{"formula": "CdZnSi2As4", "sg": "I-4", "case": "Hg substituting for Zn, on 1 of 8 sublattice sites", "xc": "PET-OMat-S (machine-learned potential)", "energy of substitution [eV]": 0.81}
{"formula": "SrCaGe", "sg": "P4/nmm", "case": "Y substituting for Ca, 1 in 8", "xc": "DFT (PBEsol)", "energy of substitution [eV]": 0.09}
{"formula": "LiNbO2", "sg": "P6_3/mmc", "case": "Pb substituting for Nb, on 1 of 8 sublattice sites", "xc": "SCAN+rVV10", "remark": "doubtful: it includes the strain energy of another functional's geometry", "energy of substitution [eV]": 8.09}
{"formula": "Sc8C5", "sg": "C2/m", "case": "Zr substituting for Sc (site 2 of 3), 1 in 16", "xc": "PET-MAD-S 1.6 (machine-learned potential)", "energy of substitution [eV]": -0.32}